Simulation summary

Calculations on Na5AuP2 [P6_3/mmc] with r²SCAN yield a ΔE_f of -0.53 eV per atom.